DFT results

orthorhombic Zn4N2HF (No. 22) was studied in DFT-HSE06, where its energy of mixing from Zn2NF and Zn2NH in the I41/amd structure equals 9.911 meV/atom.
Within PET-MAD-S 1.6 (machine-learned potential), Zn8N4H3F (C222) (remark: doubtful: the cell and its end members may not have kept one structure) is found to have an energy of mixing from Zn2NF and Zn2NH in the I41/amd structure of -13.45 meV/atom.